{"formula": "Cs2CaEuSb2", "sg": "P-4m2", "case": "121Sb Mössbauer spectrum", "xc": "r2SCAN+rVV10", "isomer shift against InSb (Sb) [mm/s]": 1.24, "quadrupole coupling (Sb) [mm/s]": 2.82, "field gradient Vzz (Sb) [×10²¹ V/m²]": -6.42, "field gradient's asymmetry (Sb)": 0.23}